Relaxed structures from a DFT study of these cases:
- La on Si's site with added H near the interface of nitrided SiO2 on the polar faces of 4H-SiC
- La on Si's site near the interface of nitrided SiO2 on the polar faces of 4H-SiC

They can include metastable forms and reference structures, such as a clean host or a free molecule. Learned potentials proposed many of the starting structures, and made any amorphous part.

A periodic cell (C83H4LaN13O62Si121), relaxed in r2SCAN:
284
Lattice="11.0972 0 0 -0.4268 11.089 0 -0.4669 -0.38 26.8402" pbc="T T T"
C 7.971 0.708 0.529
C 2.006 2.063 0.713
C 6.323 6.525 0.75
C 3.269 7.293 0.688
C 0.193 7.956 0.677
C 10.112 2.947 0.786
N 4.984 1.383 0.909
C 1.199 5.064 0.852
N 8.356 8.793 0.875
N 5.386 9.572 0.855
N 2.431 10.255 0.933
N 10.525 10.977 0.886
N 7.074 3.616 0.955
N 4.173 4.29 0.965
N 9.232 5.834 0.992
Si 7.085 10.013 1.24
Si 9.711 1.142 1.296
Si 6.661 1.909 1.331
Si 5.008 7.86 1.275
Si 1.977 8.557 1.324
Si 10.028 9.295 1.283
Si 1.557 0.329 1.353
Si 3.738 2.594 1.354
Si 0.745 3.339 1.417
Si 8.757 4.145 1.414
Si 5.822 4.785 1.424
Si 2.926 5.521 1.419
Si 8.03 7.084 1.394
Si 4.12 10.764 1.351
Si -0.175 6.257 1.452
C 1.558 0.383 3.239
C 9.663 1.142 3.199
C 6.689 1.863 3.221
C 3.694 2.597 3.249
C 4.974 7.78 3.192
C 1.974 8.502 3.221
C 10.106 9.244 3.197
C 7.107 10.035 3.17
C 4.123 10.739 3.239
C 0.726 3.342 3.281
C 8.809 4.098 3.279
C 5.835 4.837 3.29
C 2.864 5.57 3.285
C -0.137 6.293 3.299
C 7.958 7.064 3.266
Si 8.815 10.493 3.826
Si 6.258 0.148 3.864
Si 3.266 0.874 3.881
Si 0.281 1.611 3.869
Si 8.382 2.365 3.865
Si 5.409 3.097 3.883
Si 2.435 3.836 3.902
Si 10.524 4.569 3.904
Si 7.535 5.336 3.909
Si 4.563 6.07 3.9
Si 1.572 6.79 3.897
Si 9.669 7.538 3.885
Si 6.679 8.305 3.851
Si 3.691 9.012 3.857
Si 0.703 9.744 3.861
C 8.811 10.486 5.731
C 6.258 0.146 5.767
C 3.269 0.878 5.775
C 0.277 1.615 5.759
C 8.381 2.368 5.754
C 5.417 3.103 5.768
C 2.429 3.841 5.784
C 10.522 4.579 5.78
C 7.533 5.332 5.791
C 4.558 6.071 5.792
C 1.566 6.791 5.787
C 9.663 7.529 5.765
C 6.673 8.29 5.764
C 3.691 9.01 5.765
C 0.705 9.741 5.757
Si 9.654 1.131 6.344
Si 1.56 0.378 6.392
Si 6.684 1.869 6.402
Si 3.717 2.607 6.388
Si 0.709 3.349 6.382
Si 8.81 4.094 6.392
Si 5.831 4.83 6.414
Si 2.854 5.566 6.415
Si -0.149 6.307 6.398
Si 7.956 7.054 6.405
Si 4.972 7.793 6.418
Si 1.985 8.514 6.407
Si 10.09 9.246 6.362
Si 7.107 10.006 6.395
Si 4.125 10.738 6.4
C 9.63 1.14 8.213
C 0.703 3.361 8.249
C 10.077 9.234 8.239
C 1.54 0.376 8.287
C 6.681 1.873 8.302
C 3.733 2.611 8.25
C 8.806 4.098 8.271
C 5.829 4.829 8.308
C 2.857 5.565 8.303
C -0.154 6.316 8.282
C 7.955 7.047 8.303
C 4.971 7.788 8.319
C 1.982 8.509 8.296
C 7.106 10.002 8.301
C 4.127 10.74 8.29
Si 10.866 -0.115 8.77
Si 10.085 2.854 8.844
Si 7.957 0.642 8.92
Si 4.97 1.373 8.93
Si 2.021 2.136 8.851
Si 7.113 3.601 8.931
Si 4.127 4.326 8.949
Si 1.14 5.101 8.898
Si 9.247 5.814 8.925
Si 6.251 6.553 8.945
Si 0.273 8.034 8.926
Si 8.385 8.767 8.929
Si 2.43 10.223 8.948
Si 3.263 7.287 8.966
Si 5.397 9.509 8.956
H 0.291 10.747 10.441
C 2.124 2.394 10.613
C 10.324 10.874 10.645
C 10.105 2.856 10.707
C 7.988 0.644 10.835
C 4.979 1.372 10.85
C 7.136 3.604 10.833
C 1.137 5.167 10.78
C 9.258 5.812 10.833
C 6.268 6.556 10.847
C 8.379 8.747 10.843
C 2.565 10.085 10.772
C 4.185 4.371 10.875
C 3.276 7.252 10.884
C 0.269 8.045 10.851
C 5.442 9.493 10.875
Si 0.747 3.407 11.18
Si 9.7 1.18 11.418
Si 8.863 4.075 11.432
Si 6.692 1.881 11.454
Si 3.734 2.674 11.456
Si 5.877 4.845 11.486
Si 2.844 5.549 11.5
Si -0.139 6.317 11.487
Si 7.967 7.038 11.451
Si 4.977 7.76 11.508
Si 1.996 8.497 11.495
Si 10.058 9.218 11.479
Si 7.128 10.002 11.475
Si 4.15 10.709 11.481
La 1.663 0.574 12.005
C 0.75 3.24 12.934
C 9.777 1.168 13.342
C 6.692 1.891 13.331
C 7.996 7.065 13.324
C 8.905 4.059 13.355
C 5.897 4.838 13.4
C 2.818 5.524 13.438
C -0.136 6.268 13.437
C 4.96 7.738 13.437
C 1.94 8.541 13.428
C 10.141 9.337 13.427
C 7.11 10.024 13.371
C 3.653 2.585 13.466
C 4.073 10.746 13.455
Si 8.432 2.361 13.921
Si 2.206 3.773 13.934
Si -0.373 4.407 13.892
Si 7.653 5.33 13.938
Si 6.255 0.178 13.994
Si 5.434 3.134 14.022
Si 9.678 7.586 13.993
Si 6.693 8.273 13.994
Si 3.664 8.984 13.992
Si 8.822 10.558 13.964
Si 4.548 5.975 14.066
Si 1.547 6.737 14.11
Si 0.341 1.893 14.239
Si 0.705 9.763 14.348
C 1.535 0.489 14.39
Si 3.326 0.915 14.385
C 0.704 3.487 15.267
H 6.71 8.267 15.476
O 8.488 2.192 15.565
O 7.917 5.427 15.559
O 3.47 8.865 15.62
O 8.65 10.732 15.609
N 6.418 0.434 15.739
O 4.549 5.687 15.708
N 9.505 7.729 15.713
N 5.498 3.153 15.784
O 3.832 1.024 15.923
N 1.611 6.686 15.904
N 0.742 9.261 16.012
Si 8.041 0.759 16.22
Si 5.282 1.543 16.426
H 0.692 3.544 16.353
Si 2.156 8.291 16.389
Si 8.96 6.275 16.459
Si 5.027 4.52 16.752
O 10.303 5.376 16.755
Si 10.456 8.662 16.826
Si 0.582 6.149 17.226
O 8.025 0.891 17.799
O 3.912 3.913 17.811
O 6.1 5.195 17.766
O 8.213 6.76 17.777
O -0.008 7.553 17.834
O 2.664 8.193 17.898
O 9.718 9.597 17.921
O 5.184 1.651 18.044
O 1.149 5.548 18.649
Si 6.868 6.367 18.562
O 5.963 7.703 18.698
O 0.326 0.591 18.8
Si 4.067 2.607 18.779
O 2.643 1.856 18.895
Si 7.661 0.416 19.297
O 2.069 10.302 19.288
O 6.074 10.359 19.324
Si 10.025 10.451 19.254
Si 2.508 8.753 19.393
Si 1.788 0.652 19.509
O 9.046 -0.181 19.844
Si 5.569 8.861 19.759
O 7.425 5.83 19.972
O 3.983 8.789 20.048
Si 0.685 6.312 20.052
O 1.468 7.757 20.148
O 7.403 1.757 20.155
O 10.142 6.203 20.15
O 4.572 2.912 20.273
O -0.362 9.783 20.586
Si 8.797 5.53 20.781
O 8.915 3.904 20.891
O 1.508 0.805 21.115
O 6.292 8.461 21.14
Si 7.907 2.722 21.367
O 1.181 5.577 21.416
Si 5.108 2.652 21.771
Si 0.245 10.675 21.822
O 6.539 3.396 21.938
O 5.403 1.093 22.136
O 8.564 6.157 22.242
O 7.636 10.426 22.184
O 8.643 1.849 22.518
Si 6.629 9.217 22.511
O 10.566 0.112 22.744
O 3.976 3.137 22.799
O 1.269 9.9 22.809
Si 9.005 0.347 23.008
Si 1.277 5.768 23.013
O 5.306 9.822 23.206
O 2.328 6.921 23.436
Si 5.274 0.245 23.511
Si 7.713 6.619 23.511
O 7.319 8.173 23.487
O 1.812 4.377 23.614
O 6.379 5.712 23.664
O -0.12 6.136 23.726
O 3.721 0.224 23.882
Si 3.174 3.671 24.082
Si 2.036 10.36 24.168
O 8.664 0.028 24.578
O 6.157 0.862 24.742
O 4.572 7.326 24.68
O 4.191 4.691 24.817
Si 5.284 5.875 24.83
O 8.616 6.534 24.827
Si 2.974 7.523 24.783
O 2.562 9.057 24.941
O 1.496 0.133 25.124
O 2.649 2.526 25.095
Si 10.112 6.056 25.092
O -0.063 2.163 25.198
O 8.257 2.38 25.337
Si 7.607 0.869 25.497
O 9.975 4.473 25.451
Si 1.409 1.652 25.683
Si 9.724 2.916 25.81
O 2.513 6.698 26.111
O -0.295 7.154 26.107
O 6.128 5.893 26.2
H 0.782 4.688 26.603

A periodic cell (C83H4LaN13O62Si121), relaxed in r2SCAN:
284
Lattice="11.0972 0 0 -0.4268 11.089 0 -0.4669 -0.38 26.8402" pbc="T T T"
C 7.97 0.704 0.529
C 2.005 2.059 0.714
C 6.322 6.521 0.75
C 3.268 7.288 0.687
C 0.192 7.951 0.676
C 10.111 2.942 0.787
N 4.983 1.378 0.908
C 1.198 5.059 0.853
N 8.355 8.788 0.874
N 5.385 9.567 0.855
N 2.43 10.251 0.933
N 10.524 10.972 0.886
N 7.073 3.612 0.955
N 4.173 4.285 0.965
N 9.231 5.829 0.992
Si 7.084 10.008 1.24
Si 9.71 1.137 1.296
Si 6.66 1.905 1.331
Si 5.008 7.855 1.274
Si 1.976 8.552 1.323
Si 10.027 9.29 1.282
Si 1.556 0.324 1.353
Si 3.737 2.589 1.354
Si 0.744 3.334 1.418
Si 8.755 4.141 1.414
Si 5.821 4.78 1.424
Si 2.926 5.515 1.419
Si 8.029 7.079 1.394
Si 4.119 10.759 1.351
Si -0.176 6.252 1.452
C 1.557 0.378 3.239
C 9.661 1.137 3.199
C 6.687 1.859 3.221
C 3.692 2.592 3.249
C 4.973 7.774 3.191
C 1.974 8.496 3.219
C 10.105 9.239 3.196
C 7.107 10.03 3.169
C 4.122 10.735 3.238
C 0.724 3.336 3.282
C 8.808 4.094 3.28
C 5.834 4.832 3.29
C 2.863 5.564 3.285
C -0.138 6.288 3.3
C 7.958 7.059 3.267
Si 8.814 10.488 3.825
Si 6.257 0.144 3.862
Si 3.266 0.869 3.881
Si 0.28 1.605 3.871
Si 8.38 2.361 3.865
Si 5.407 3.093 3.883
Si 2.433 3.831 3.903
Si 10.523 4.564 3.905
Si 7.534 5.332 3.91
Si 4.561 6.065 3.9
Si 1.571 6.784 3.896
Si 9.669 7.534 3.885
Si 6.678 8.3 3.85
Si 3.691 9.007 3.855
Si 0.703 9.738 3.859
C 8.812 10.482 5.731
C 6.259 0.143 5.765
C 3.268 0.872 5.774
C 0.276 1.608 5.76
C 8.378 2.365 5.754
C 5.413 3.099 5.769
C 2.425 3.834 5.785
C 10.52 4.573 5.782
C 7.531 5.33 5.793
C 4.556 6.066 5.791
C 1.566 6.784 5.784
C 9.664 7.525 5.766
C 6.672 8.286 5.764
C 3.692 9.005 5.763
C 0.706 9.733 5.754
Si 9.651 1.127 6.345
Si 1.56 0.369 6.39
Si 6.68 1.867 6.401
Si 3.712 2.601 6.389
Si 0.707 3.341 6.385
Si 8.807 4.091 6.392
Si 5.828 4.827 6.415
Si 2.852 5.559 6.414
Si -0.149 6.301 6.398
Si 7.955 7.052 6.406
Si 4.971 7.788 6.416
Si 1.987 8.506 6.402
Si 10.091 9.242 6.36
Si 7.107 10.003 6.394
Si 4.127 10.733 6.397
C 9.629 1.132 8.212
C 10.082 9.224 8.24
C 1.543 0.357 8.284
C 6.674 1.872 8.3
C 3.724 2.603 8.254
C 0.699 3.35 8.253
C 8.802 4.097 8.271
C 5.825 4.827 8.309
C 2.855 5.556 8.302
C -0.153 6.31 8.282
C 7.957 7.048 8.306
C 4.972 7.783 8.317
C 1.987 8.497 8.289
C 7.108 10 8.299
C 4.132 10.734 8.286
Si 10.075 2.849 8.845
Si 10.442 10.955 8.768
Si 7.947 0.643 8.921
Si 4.964 1.367 8.93
Si 2.015 2.118 8.853
Si 7.107 3.6 8.931
Si 4.123 4.318 8.949
Si 1.138 5.091 8.899
Si 9.248 5.813 8.924
Si 6.253 6.551 8.945
Si 0.283 8.027 8.924
Si 8.392 8.772 8.928
Si 2.438 10.207 8.944
Si 3.267 7.276 8.963
Si 5.402 9.503 8.954
H 0.475 0.55 10.416
C 10.719 -0.092 10.644
C 2.08 2.313 10.632
C 10.074 2.86 10.709
C 7.922 0.66 10.836
C 7.123 3.608 10.833
C 1.133 5.143 10.779
C 9.261 5.822 10.832
C 6.283 6.561 10.847
C 0.295 8.047 10.847
C 8.435 8.796 10.843
C 2.633 10.028 10.753
C 4.956 1.364 10.851
C 4.169 4.345 10.875
C 3.291 7.221 10.883
C 5.468 9.476 10.874
Si 0.727 3.371 11.181
Si 9.61 1.198 11.425
Si 8.851 4.086 11.431
Si 7.99 7.065 11.447
Si 6.656 1.891 11.456
Si 3.7 2.644 11.462
Si 5.869 4.844 11.485
Si 2.839 5.527 11.502
Si -0.134 6.313 11.486
Si 4.987 7.751 11.508
Si 2.027 8.464 11.489
Si 10.136 9.277 11.47
Si 7.139 10.012 11.477
Si 4.184 10.689 11.475
La 1.724 0.414 12.017
C 0.74 3.242 12.931
C 9.747 1.179 13.343
C 6.676 1.897 13.334
C 8.001 7.079 13.319
C 8.895 4.067 13.355
C 5.891 4.841 13.398
C 2.814 5.518 13.44
C -0.136 6.271 13.434
C 4.963 7.737 13.438
C 1.946 8.54 13.428
C 10.158 9.358 13.427
C 7.111 10.029 13.373
C 3.643 2.582 13.47
C 4.072 10.742 13.455
Si 8.415 2.372 13.931
Si 2.193 3.767 13.935
Si -0.381 4.406 13.892
Si 7.649 5.341 13.931
Si 6.252 0.182 13.996
Si 5.423 3.137 14.024
Si 9.685 7.597 13.985
Si 6.695 8.278 13.993
Si 3.669 8.981 13.996
Si 8.82 10.569 13.965
Si 4.544 5.975 14.067
Si 1.547 6.734 14.11
Si 0.333 1.886 14.206
C 1.532 0.485 14.393
Si 3.321 0.92 14.393
Si 0.71 9.763 14.372
C 0.69 3.473 15.262
H 6.714 8.27 15.475
O 8.472 2.204 15.574
O 7.908 5.443 15.552
O 3.475 8.857 15.623
O 8.651 10.741 15.612
N 6.415 0.435 15.741
O 4.544 5.689 15.71
N 9.511 7.738 15.707
N 5.489 3.155 15.785
O 3.831 1.02 15.929
N 1.61 6.681 15.905
N 0.753 9.257 16.029
Si 8.039 0.764 16.223
H 0.675 3.523 16.349
Si 5.28 1.545 16.428
Si 2.164 8.281 16.395
Si 8.957 6.284 16.451
O 10.297 5.378 16.747
Si 5.022 4.522 16.754
Si 10.46 8.66 16.832
Si 0.578 6.143 17.225
O 8.024 0.89 17.803
O 3.911 3.916 17.818
O 6.101 5.197 17.762
O 8.211 6.769 17.771
O -0.011 7.546 17.837
O 2.672 8.179 17.904
O 9.72 9.596 17.924
O 5.186 1.654 18.046
O 1.145 5.54 18.647
Si 6.869 6.369 18.558
O 5.962 7.703 18.699
O 0.327 0.59 18.805
Si 4.068 2.608 18.783
O 2.646 1.852 18.898
Si 7.66 0.414 19.301
O 2.068 10.295 19.284
O 6.073 10.357 19.329
Si 10.025 10.45 19.258
Si 2.51 8.747 19.396
Si 1.791 0.647 19.51
O 9.046 -0.183 19.847
Si 5.569 8.86 19.762
O 7.428 5.828 19.965
Si 0.684 6.307 20.051
O 1.468 7.751 20.149
O 3.983 8.788 20.054
O 7.403 1.755 20.159
O 10.142 6.199 20.151
O 4.573 2.912 20.276
O -0.362 9.779 20.588
Si 8.796 5.528 20.781
O 8.914 3.902 20.894
O 1.513 0.797 21.117
O 6.294 8.457 21.141
Si 7.907 2.72 21.371
O 1.181 5.571 21.415
Si 5.108 2.649 21.774
Si 0.246 10.67 21.824
O 6.539 3.393 21.943
O 5.402 1.09 22.137
O 8.561 6.158 22.239
O 7.637 10.423 22.186
O 8.645 1.846 22.52
Si 6.63 9.214 22.513
O 10.568 0.11 22.745
O 3.975 3.133 22.801
O 1.268 9.894 22.812
Si 9.007 0.344 23.01
Si 1.276 5.762 23.012
O 5.306 9.818 23.206
O 2.327 6.917 23.436
Si 5.274 0.241 23.512
Si 7.711 6.616 23.511
O 7.319 8.171 23.491
O 1.811 4.373 23.615
O 6.377 5.709 23.663
O -0.121 6.131 23.725
O 3.721 0.219 23.884
Si 3.173 3.667 24.084
Si 2.036 10.354 24.17
O 8.665 0.025 24.58
O 6.157 0.858 24.743
O 4.571 7.322 24.682
O 4.19 4.686 24.819
Si 5.283 5.871 24.831
O 8.616 6.527 24.827
Si 2.973 7.517 24.783
O 2.561 9.052 24.943
O 1.495 0.128 25.126
O 2.648 2.522 25.096
Si 10.111 6.051 25.091
O -0.065 2.157 25.199
O 8.256 2.376 25.338
Si 7.607 0.865 25.498
O 9.976 4.468 25.451
Si 1.407 1.648 25.684
Si 9.723 2.912 25.81
O 2.511 6.691 26.11
O -0.296 7.149 26.106
O 6.129 5.887 26.2
H 0.78 4.682 26.603

A periodic cell (C83H4LaN13O62Si121, charge +1, net moment 1 μB), relaxed in r2SCAN:
284
Lattice="11.0972 0 0 -0.4268 11.089 0 -0.4669 -0.38 26.8402" pbc="T T T"
C 7.971 0.703 0.529
C 2.006 2.058 0.713
C 6.326 6.52 0.747
C 3.27 7.288 0.684
C 0.194 7.951 0.674
C 10.113 2.942 0.786
N 4.986 1.378 0.908
C 1.2 5.058 0.853
N 8.358 8.787 0.874
N 5.388 9.567 0.854
N 2.432 10.25 0.933
N 10.526 10.972 0.886
N 7.076 3.611 0.955
N 4.175 4.284 0.965
N 9.233 5.828 0.993
Si 7.086 10.009 1.234
Si 1.558 0.324 1.348
Si 9.712 1.137 1.292
Si 6.662 1.904 1.327
Si 3.739 2.588 1.348
Si 5.01 7.854 1.267
Si 1.978 8.551 1.318
Si 10.029 9.29 1.277
Si 4.121 10.759 1.344
Si 0.746 3.333 1.414
Si 8.758 4.139 1.411
Si 5.824 4.779 1.42
Si 2.928 5.515 1.414
Si -0.174 6.251 1.448
Si 8.032 7.079 1.39
C 1.559 0.377 3.238
C 9.664 1.136 3.199
C 6.69 1.859 3.221
C 3.695 2.592 3.248
C 4.976 7.774 3.188
C 1.976 8.496 3.218
C 10.107 9.238 3.195
C 7.11 10.029 3.168
C 4.125 10.734 3.236
C 0.727 3.336 3.282
C 8.811 4.093 3.28
C 5.837 4.832 3.289
C 2.865 5.563 3.284
C -0.136 6.287 3.3
C 7.961 7.059 3.266
Si 6.681 8.3 3.843
Si 3.694 9.006 3.846
Si 8.817 10.487 3.82
Si 6.261 0.143 3.855
Si 3.269 0.869 3.873
Si 0.282 1.605 3.865
Si 8.383 2.359 3.862
Si 5.41 3.092 3.878
Si 2.435 3.83 3.897
Si 10.526 4.563 3.901
Si 7.537 5.331 3.904
Si 4.564 6.064 3.892
Si 1.573 6.783 3.889
Si 9.671 7.534 3.881
Si 0.705 9.738 3.852
C 8.815 10.481 5.731
C 6.263 0.142 5.763
C 3.272 0.872 5.773
C 0.279 1.607 5.761
C 8.382 2.363 5.756
C 5.416 3.098 5.769
C 2.428 3.834 5.784
C 10.524 4.572 5.783
C 7.534 5.328 5.792
C 4.559 6.065 5.789
C 1.568 6.783 5.783
C 9.667 7.525 5.768
C 6.675 8.285 5.762
C 3.695 9.004 5.759
C 0.708 9.733 5.754
Si 9.655 1.124 6.343
Si 1.563 0.368 6.377
Si 6.684 1.865 6.394
Si 3.715 2.602 6.381
Si 0.71 3.34 6.379
Si 8.81 4.089 6.386
Si 5.831 4.826 6.407
Si 2.855 5.559 6.404
Si -0.146 6.3 6.391
Si 7.958 7.051 6.399
Si 4.975 7.787 6.405
Si 1.989 8.505 6.389
Si 10.094 9.243 6.357
Si 7.11 10.002 6.386
Si 4.131 10.732 6.383
C 9.636 1.128 8.217
C 10.085 9.227 8.246
C 1.546 0.358 8.28
C 6.678 1.871 8.299
C 3.725 2.605 8.256
C 0.704 3.347 8.257
C 8.805 4.095 8.271
C 5.828 4.827 8.308
C 2.856 5.556 8.3
C -0.15 6.308 8.283
C 7.959 7.048 8.306
C 4.974 7.782 8.313
C 1.988 8.496 8.286
C 7.111 9.999 8.297
C 4.136 10.733 8.281
Si 2.018 2.113 8.842
Si 10.076 2.847 8.842
Si 10.451 10.957 8.778
Si 7.952 0.641 8.916
Si 4.97 1.369 8.918
Si 7.11 3.599 8.925
Si 4.127 4.322 8.938
Si 1.141 5.088 8.892
Si 9.249 5.811 8.919
Si 6.255 6.551 8.938
Si 3.271 7.275 8.948
Si 0.282 8.025 8.915
Si 8.393 8.771 8.922
Si 5.406 9.5 8.938
Si 2.437 10.211 8.904
H 0.54 0.531 10.457
C 2.076 2.259 10.642
C 10.765 -0.092 10.669
C 10.075 2.855 10.709
C 2.617 10.046 10.74
C 7.933 0.657 10.836
C 4.963 1.368 10.848
C 7.123 3.608 10.832
C 1.137 5.125 10.781
C 9.259 5.82 10.831
C 6.278 6.561 10.846
C 0.289 8.038 10.846
C 8.431 8.797 10.841
C 4.161 4.349 10.871
C 3.287 7.237 10.876
C 5.457 9.475 10.867
Si 0.722 3.349 11.179
Si 9.625 1.192 11.424
Si 8.85 4.084 11.429
Si 7.987 7.064 11.445
Si 6.668 1.894 11.454
Si 3.707 2.645 11.455
Si 5.867 4.843 11.483
Si 2.834 5.531 11.501
Si -0.137 6.3 11.484
Si 4.987 7.75 11.508
Si 2.004 8.452 11.488
Si 10.134 9.276 11.466
Si 7.137 10.013 11.473
Si 4.204 10.705 11.47
La 1.801 0.393 12.079
C 0.739 3.24 12.934
C 9.741 1.179 13.346
C 6.674 1.899 13.333
C 7.995 7.079 13.317
C 8.892 4.067 13.356
C 5.888 4.843 13.398
C 2.81 5.52 13.441
C -0.138 6.27 13.435
C 4.957 7.739 13.437
C 1.942 8.543 13.42
C 10.149 9.354 13.423
C 7.104 10.028 13.371
C 4.069 10.747 13.447
C 3.641 2.584 13.466
Si 8.408 2.375 13.935
Si 2.19 3.77 13.94
Si -0.391 4.413 13.894
Si 7.647 5.343 13.934
Si 6.257 0.187 13.999
Si 5.43 3.143 14.03
Si 9.675 7.592 13.987
Si 6.691 8.277 13.996
Si 3.668 8.98 13.994
Si 8.81 10.569 13.969
Si 4.542 5.975 14.072
Si 1.543 6.73 14.118
Si 0.291 1.909 14.192
C 1.521 0.484 14.404
Si 3.365 0.937 14.389
Si 0.688 9.717 14.357
C 0.679 3.472 15.266
H 6.708 8.271 15.477
O 8.465 2.202 15.576
O 7.913 5.447 15.551
O 3.462 8.881 15.617
O 8.642 10.743 15.612
N 6.403 0.439 15.741
O 4.537 5.689 15.71
N 9.507 7.747 15.705
N 5.478 3.155 15.787
O 3.813 1.019 15.934
N 1.605 6.703 15.904
N 0.745 9.282 16.023
Si 8.029 0.764 16.233
Si 5.272 1.548 16.44
H 0.656 3.515 16.352
Si 2.161 8.299 16.405
Si 8.955 6.292 16.457
O 10.302 5.392 16.74
Si 5.02 4.528 16.764
Si 10.445 8.677 16.835
Si 0.576 6.16 17.235
O 8.007 0.892 17.807
O 3.91 3.92 17.822
O 6.106 5.206 17.756
O 8.208 6.782 17.769
O -0.01 7.568 17.83
O 2.67 8.2 17.906
O 9.713 9.616 17.92
O 5.173 1.655 18.051
O 1.147 5.556 18.647
Si 6.869 6.376 18.566
O 5.959 7.706 18.702
O 0.331 0.596 18.8
Si 4.063 2.616 18.799
O 2.64 1.862 18.902
Si 7.655 0.42 19.315
O 2.072 10.307 19.287
O 6.072 10.36 19.335
Si 10.026 10.462 19.264
Si 2.509 8.758 19.408
Si 1.789 0.656 19.52
O 9.047 -0.17 19.848
Si 5.57 8.862 19.772
O 7.434 5.827 19.963
O 10.145 6.201 20.148
Si 0.687 6.31 20.064
O 1.465 7.758 20.148
O 3.983 8.79 20.059
O 7.4 1.766 20.161
O 4.577 2.92 20.283
O -0.359 9.786 20.585
Si 8.8 5.531 20.787
O 8.917 3.906 20.899
O 1.508 0.804 21.123
O 6.297 8.455 21.146
Si 7.909 2.726 21.378
O 1.188 5.572 21.419
Si 5.112 2.655 21.785
Si 0.245 10.672 21.83
O 6.542 3.401 21.948
O 5.405 1.095 22.139
O 8.563 6.169 22.239
O 7.635 10.427 22.183
O 8.647 1.847 22.522
Si 6.63 9.217 22.518
O 10.565 0.107 22.748
O 3.975 3.137 22.805
O 1.271 9.894 22.811
Si 9.005 0.345 23.011
Si 1.282 5.764 23.019
O 5.304 9.821 23.205
O 2.334 6.918 23.436
Si 5.273 0.244 23.513
Si 7.713 6.622 23.514
O 7.322 8.177 23.498
O 1.812 4.374 23.622
O 6.379 5.714 23.662
O -0.119 6.135 23.724
O 3.719 0.222 23.881
Si 3.175 3.669 24.09
Si 2.037 10.354 24.17
O 8.662 0.024 24.58
O 6.154 0.86 24.746
O 4.575 7.324 24.693
O 4.193 4.688 24.824
Si 5.287 5.872 24.832
O 8.617 6.528 24.828
Si 2.977 7.52 24.784
O 2.564 9.054 24.944
O 1.496 0.127 25.126
O 2.651 2.523 25.102
Si 10.113 6.052 25.089
O -0.063 2.157 25.198
O 8.256 2.377 25.338
Si 7.606 0.867 25.496
O 9.979 4.469 25.452
Si 1.409 1.648 25.681
Si 9.725 2.913 25.806
O 2.509 6.692 26.11
O -0.293 7.148 26.107
O 6.136 5.884 26.2
H 0.781 4.681 26.603
